- Y3RuAl3Si2 (P-62m): r2SCAN meta-GGA electrons per atom (filled shells, Y 4d) 2.1, band centre from the Fermi level (filled shells, Y 4d) -2.45 eV, electrons per atom (filled shells, Ru 4d) 7.5, band centre from the Fermi level (filled shells, Ru 4d) -1.92 eV, electrons per atom (filled shells, Al 3p) 2.1, band centre from the Fermi level (filled shells, Al 3p) -3.14 eV
- HfNbFe2 (P4/mmm): r2SCAN meta-GGA electrons per atom (filled shells, Hf 5d) 3.2, band centre from the Fermi level (filled shells, Hf 5d) -2.45 eV, electrons per atom (filled shells, Nb 4d) 4.3, band centre from the Fermi level (filled shells, Nb 4d) -2.67 eV, electrons per atom (filled shells, Fe 3d) 6.9, band centre from the Fermi level (filled shells, Fe 3d) -1.99 eV
- FeRhIrAl (F-43m): r2SCAN meta-GGA electrons per atom (filled shells, Fe 3d) 6.4, band centre from the Fermi level (filled shells, Fe 3d) -4.42 eV, electrons per atom (filled shells, Rh 4d) 8.4, band centre from the Fermi level (filled shells, Rh 4d) -3.58 eV, electrons per atom (filled shells, Ir 5d) 8.2, band centre from the Fermi level (filled shells, Ir 5d) -3.81 eV
- Au2Bi (I4/mmm): r2SCAN meta-GGA electrons per atom (filled shells, Au 5d) 9.7, band centre from the Fermi level (filled shells, Au 5d) -4.38 eV, electrons per atom (filled shells, Bi 6s) 2.0, band centre from the Fermi level (filled shells, Bi 6s) -10.97 eV, electrons per atom (filled shells, Bi 6p) 3.2, band centre from the Fermi level (filled shells, Bi 6p) -3.73 eV
- Li2HgP4O12 (P21/c): r2SCAN meta-GGA electrons per atom (filled shells, Hg 5d) 9.9, band centre from the valence band top (filled shells, Hg 5d) -4.12 eV, electrons per atom (filled shells, P 3p) 1.1, band centre from the valence band top (filled shells, P 3p) -5.70 eV, electrons per atom (filled shells, O 2p) 5.0, band centre from the valence band top (filled shells, O 2p) -2.93 eV
- CrSiTe3 (R-3): r²SCAN+rVV10 electrons per atom (filled shells, Cr 3d) 4.8, band centre from the valence band top (filled shells, Cr 3d) -1.99 eV, electrons per atom (filled shells, Si 3p) 2.6, electrons per atom (filled shells, Te 5s) 1.8, band centre from the valence band top (filled shells, Te 5s) -10.98 eV, electrons per atom (filled shells, Te 5p) 4.3
- Fe3Rh4Ga (P4/mmm): r2SCAN meta-GGA electrons per atom (filled shells, Ga 4p) 2.4, band centre from the Fermi level (filled shells, Ga 4p) -4.42 eV
- C15H17N3OS (P-1): r²SCAN+rVV10 electrons per atom (filled shells, C 2p) 2.8, band centre from the valence band top (filled shells, C 2p) -5.79 eV, electrons per atom (filled shells, H 1s) 0.7, band centre from the valence band top (filled shells, H 1s) -6.12 eV, electrons per atom (filled shells, O 2p) 4.2, band centre from the valence band top (filled shells, O 2p) -5.43 eV